Simulation summary

carbon interstitial (C_i) in the vicinity of the SiO2–4H-SiC(1-100) interface, 1.0 Å into the amorphous SiO2 from interface 2, bonded to 1 C + 1 O at charge +2, bonded to 1 C + 1 O + 1 Si at charge -2; HISS (remark: one site in one model; one charge is only metastable; not converged with the cell's size; the same calculation in HSE06 missed its lab check); Fermi level above the 4H-SiC VBM at which charge states -1 and -2 have equal formation energy: 4.68 eV